Computed values

a bilayer of H-MoSTe (S-Mo-Te from the bottom) in AbA CaC stacking, sites lettered from the bottom, anions in capitals / HSE06 on r2SCAN+rVV10 geometries (remark: not checked against measurements; rough, as the gap is nearly or fully closed) / valence band maximum relative to the vacuum above (at Γ) -3.293 eV / share of the valence band maximum on layer 1 from the bottom 98 % / share of the valence band maximum on layer 2 from the bottom 2 % / conduction band minimum relative to the vacuum above (at K) -3.234 eV / share of the conduction band minimum on layer 1 from the bottom 0.00 % / share of the conduction band minimum on layer 2 from the bottom 100 %
a 6-layer stack of BN in Ab Bc Ca Bc Ab Bc stacking, sites lettered from the bottom, anions in capitals / DFT-LDA (remark: not checked against measurements) / valence band maximum relative to the vacuum above -5.986 eV / conduction band minimum relative to the vacuum above -2.006 eV